EtCpH on Ru(0001), EtCpH: 1-ethylcyclopentadiene by rev-vdW-DF2 -> closest C(ads)–Ru(surf) contact 2.17 Å, closest H(ads)–Ru(surf) contact 2.00 Å, longest intra-adsorbate C-C bond length 1.53 Å, intra-adsorbate C–H bond length 1.15 Å